rock-salt niobium carbide, substitutional scandium on the niobium site, sublattice concentration 1/16 by PET-OMat-S (machine-learned potential) -> energy of substitution -0.91 eV
La$_{8}$Rh$_{5}$Co [I$\bar{4}$], substitutional silver on the rhodium site (site 1 of 2), sublattice concentration 1/10 by BLYP (remark: doubtful: it includes the strain energy of another functional's geometry) -> energy of substitution 1.07 eV
WPt$_{12}$Al$_{3}$ [P4/mmm], substitutional lead on the aluminum site (site 1 of 2), sublattice concentration 1/6 by SevenNet-0 (machine-learned potential) -> energy of substitution 2.65 eV
Cd$_{2}$MnSbO$_{6}$ [C2/m], substitutional mercury on the cadmium site, sublattice concentration 1/8 by r2SCAN meta-GGA (remark: not the ground state) -> energy of substitution 2.09 eV
wurtz-stannite Ag$_{2}$ZnSiS$_{4}$, substitutional germanium on the silicon site, sublattice concentration 1/4 by HSE06 hybrid DFT -> energy of substitution 1.00 eV
CuCd$_{2}$GaS$_{4}$ [Cm], substitutional germanium on the gallium site, sublattice concentration 1/4 by r2SCAN meta-GGA -> energy of substitution 1.75 eV
K$_{5}$HBr$_{4}$ [I4/mmm], substitutional cesium on the potassium site (next to 6 Br), sublattice concentration 1/15 by SevenNet-l3i5 (machine-learned potential) -> energy of substitution 0.15 eV
Ta2Ge [Pnma], Si substituting for Ge, 1 in 8 by SOGGA11 (remark: doubtful: it includes the strain energy of another functional's geometry) -> energy of substitution -0.25 eV
WMo$_{2}$CrN$_{4}$ [P$\bar{6}$m2], substitutional phosphorus on the nitrogen site (next to 3 Mo and 3 W), sublattice concentration 1/16 by N12 -> energy of substitution 1.73 eV
cubic Fr2AgInCl6 [#225], Br on the Cl site (BrCl), on 1 of 24 sublattice sites by optB88-vdW (remark: doubtful: it includes the strain energy of another functional's geometry) -> energy of substitution 0.33 eV
φ-AgIn$_{2}$, substitutional aluminum on the silver site, sublattice concentration 1/8 by DFT (PBEsol) -> energy of substitution 0.26 eV
CsKZnSn [Amm2], substitutional rubidium on the potassium site, sublattice concentration 1/8 by DFT (PBEsol) -> energy of substitution -0.03 eV
SrSn$_{2}$ [P$\bar{3}$m1], substitutional arsenic on the tin site, sublattice concentration 1/18 by HSE06 hybrid DFT (remark: doubtful: it includes the strain energy of another functional's geometry) -> energy of substitution 0.26 eV
HfTaGaC [P$\bar{3}$m1], substitutional germanium on the gallium site, sublattice concentration 1/8 by r2SCAN meta-GGA -> energy of substitution -0.05 eV
ZrTi$_{4}$N$_{5}$ [I4/m], substitutional phosphorus on the nitrogen site (next to 5 Ti and 1 Zr), sublattice concentration 1/15 by rSCAN (remark: doubtful: it includes the strain energy of another functional's geometry) -> energy of substitution 3.73 eV
inverse Heusler Fe$_{2}$CoGe, substitutional lithium on the germanium site, sublattice concentration 1/8 by PET-OMat-S (machine-learned potential) -> energy of substitution 1.27 eV
Pd$_{3}$Ni$_{3}$In$_{14}$ [R3m], substitutional platinum on the nickel site, sublattice concentration 1/6 by MACE-MPA-0 (machine-learned potential) -> energy of substitution -0.98 eV
MgWRh$_{6}$ [P4/mmm], substitutional calcium on the magnesium site, sublattice concentration 1/4 by DFT (PBEsol) -> energy of substitution 0.77 eV
Ag$_{2}$CO$_{3}$ (silver carbonate) [P$\bar{6}$], substitutional silicon on the carbon site (site 1 of 3), sublattice concentration 1/6 by DFT (PBEsol) -> energy of substitution -1.79 eV
Zr$_{3}$Sb$_{4}$ [I4/mmm], substitutional scandium on the zirconium site (14-fold site), sublattice concentration 1/15 by r2SCAN meta-GGA -> energy of substitution -0.24 eV
SrRuRhP$_{2}$ [I$\bar{4}$m2], substitutional hafnium on the strontium site, sublattice concentration 1/5 by SOGGA (remark: doubtful: it includes the strain energy of another functional's geometry) -> energy of substitution 1.80 eV
BaGaSnH [P3m1], substitutional arsenic on the tin site, sublattice concentration 1/9 by HSE06 hybrid DFT (remark: doubtful) -> energy of substitution 0.06 eV
lithium niobate-type magnesium titanate, substitutional arsenic on the titanium site, sublattice concentration 1/8 by DFT (PBEsol) (remark: doubtful: two programs disagree under PBEsol) -> energy of substitution 6.74 eV
Zr3GaN2 [P63/mmc], P substituting for N, 1 in 12 by r2SCAN meta-GGA -> energy of substitution 2.37 eV